First-principles data

rhombohedral AlB3As4 (#160), external pressure of 5 GPa; r2SCAN; unit-cell edge length a 3.473 angstrom; cell length c 34.92 angstrom; calculated density 4.904 g/cm3; average nearest-neighbor distance 2.087 angstrom; min. As–1NN distance 2.048 angstrom; longest center-to-vertex distance in the As coordination polyhedron 2.284 angstrom
tetragonal CaLa2Ga3 (#123); r2SCAN; unit-cell edge length a 3.711 angstrom; cell length c 11.34 angstrom; calculated density 5.605 g/cm3; average nearest-neighbor distance 3.213 angstrom
TiTaS (P4/nmm); r2SCAN+D3(BJ); unit-cell edge length a 3.292 angstrom; cell length c 9.085 angstrom; calculated density 8.797 g/cm3; average nearest-neighbor distance 2.505 angstrom; average bond length from S to its 5 closest atoms 2.490 angstrom
monoclinic AgCNS (#8); HSE06; unit-cell edge length a 7.519 angstrom; lattice parameter b 4.341 angstrom; cell length c 6.313 angstrom; calculated density 2.913 g/cm3; average nearest-neighbor distance 1.550 angstrom; mean nearest-neighbor distance dNN(S) 1.660 angstrom [expt.: AgCNS (C2/c): density = 4 g/cm³]
tetragonal Co5Al4Ge (#123), uniaxial [001] strain of +0.5%; r2SCAN; unit-cell edge length a 2.845 angstrom; cell length c 14.17 angstrom; calculated density 6.881 g/cm3; average nearest-neighbor distance 2.448 angstrom; min. Co–1NN distance 2.437 angstrom; longest center-to-vertex distance in the Co coordination polyhedron 2.890 angstrom
tetragonal cadmium silicon diphosphide (#122); r2SCAN; unit-cell edge length a 5.693 angstrom; cell length c 10.47 angstrom; calculated density 3.962 g/cm3; average nearest-neighbor distance 2.332 angstrom; min. Si–1NN distance 2.253 angstrom; longest center-to-vertex distance in the Si coordination polyhedron 2.253 angstrom [expt.: a = 5.678, c = 10.431 Å (chalcopyrite, 298 K), density = 4 g/cm³ (chalcopyrite)]
triclinic ordered Al0.75Ga0.25O (#1), uniaxial [001] strain of -1.2%; r2SCAN; unit-cell edge length a 5.018 angstrom; lattice parameter b 5.019 angstrom; cell length c 5.582 angstrom; calculated density 3.026 g/cm3; average nearest-neighbor distance 1.802 angstrom; min. Ga–1NN distance 1.929 angstrom
Pd5Sn (C2/m), -1.5% biaxial strain in the (010) plane; r2SCAN; unit-cell edge length a 8.557 angstrom; lattice parameter b 4.125 angstrom; cell length c 5.489 angstrom; calculated density 11.65 g/cm3; average nearest-neighbor distance 2.728 angstrom; min. Pd–1NN distance 2.726 angstrom